Calculations on Mn₃Pd₄Zn (space group I4/mmm) with r2SCAN yield a magnetization M of 0.00 μ_B/atom.

With r2SCAN, we obtain for Ag3Ga7 (space group C2/m) an unscreened Drude plasma energy of 7.52 eV, an unscreened plasma energy (minimum over polarisation directions) of 6.81 eV, a lowest-energy plasmon of 12.52 eV, a localized surface plasmon resonance quality factor −ε1/ε2 at 633 nm of 1.3, an opaque-surface solar absorptance α_sol of 16 % and a luminous transmittance T_lum for a 10 nm thin film of 12 %.

With r2SCAN, we obtain for Sr8Ga2Sn (space group C2/m) a total spin moment M_spin with spin–orbit coupling (SOC) of 1.89 μB per formula unit.

Calculations on LaNiSb (space group P63/mmc) with r2SCAN (remark: metallic, and in good metals electrons carry most of the heat) yield a B/G of 2.55, a longitudinal acoustic velocity of 4.24 km s⁻¹, a transverse elastic wave velocity vt of 2.15 km s⁻¹, an average elastic wave velocity vm of 2.41 km s⁻¹, a θ_Debye of 250 K and a κ_min of 0.57 W m⁻¹ K⁻¹.